{"compound": "Ga-site vacancy close to the interface of SiO2 on the polar Al0.25Ga0.75N faces", "system": "interface 1 (SiO2 against metal-polar (0001) Al0.25Ga0.75N), 5.8 Å into Al0.25Ga0.75N, bonded to 4 N", "method": "HSE", "remark": "one site in one model; a metastable level; the defect moves or rebonds away from this site; not converged with the cell's size; a broken-symmetry spin state; this method missed its lab check", "ε(+2/+1) − E_VBM, Al0.25Ga0.75N [eV]": 1.43, "CTL (+2/+1) depth below the Al0.25Ga0.75N CBM [eV]": 2.28, "ε(+2/+1) − E_VBM, a-SiO2 [eV]": 2.33, "depth of the (+2/+1) defect level below the conduction band edge of amorphous SiO2 [eV]": 5.14}
{"compound": "N(Ga)2(Al) dangling-bond defect near the interfaces of Si3N4 with the polar faces of Al0.25Ga0.75N", "system": "at a depth of 1.1 Å in Al0.25Ga0.75N, measured from interface 2 between its N face (000-1) and Si3N4", "method": "HSE", "remark": "one site in one model; this method failed its lab check on Si and SiC", "ε(0/-1) − E_VBM, Al0.25Ga0.75N [eV]": 1.59}
{"compound": "substitutional N on the O site near the interface of Al2O3 on Al0.25Ga0.75N(0001)", "system": "depth 0.7 Å in the amorphous Al2O3 from interface 1 (Ga-polar (0001) Al0.25Ga0.75N/a-Al2O3), site with 2 Al and 1 Ga neighbours", "method": "HSE", "remark": "one site in one model; the glass itself may hold the carrier; a lower electronic state wasn't relaxed; this method missed its lab check", "ε(+3/+2) − E_VBM, Al0.25Ga0.75N [eV]": 0.30, "CTL (+3/+2) depth below the Al0.25Ga0.75N CBM [eV]": 3.42, "ε(+3/+2) − E_VBM, a-Al2O3 [eV]": 0.58, "depth of the (+3/+2) defect level below the conduction band edge of amorphous Al2O3 [eV]": 4.86}